compound, symmetry, method, computed band gap [eV]
TiPd2Ag, P4/mmm, DFT (r2SCAN), 0.00
K2MnW3O12, R-3m, hybrid DFT (HSE06), 2.82
LaBiTe, P4/nmm, hybrid DFT (HSE06), 0.00
Pd3PtAu2, Cmmm, hybrid DFT (HSE06), 0.00
K2CdSeS, P21/m, hybrid DFT (HSE06), 2.46
BeAs2, P2_1/c, hybrid DFT (HSE06), 1.41
C16H15NO, P1, hybrid DFT (HSE06), 4.65
U(PO4)F2, Pmmn, hybrid DFT (HSE06), 4.13
C22H18Br4O4, C2/m, hybrid DFT (HSE06), 0.72
Cs2PuTa3O12, R-3m, DFT (r2SCAN), 1.36
V2O4F, Cc, hybrid DFT (HSE06), 2.78
Sc3Ir6Si5, Pmmn, DFT (r2SCAN), 0.00
KCrW2O8, P-3m1, r2SCAN+U, 3.37
Ta2Co2InSb, I-42d, hybrid DFT (HSE06), 1.18
K2Cd3Br8, C2/m, hybrid DFT (HSE06), 4.17
BaSr2Cr2O8, C2, hybrid DFT (HSE06), 2.27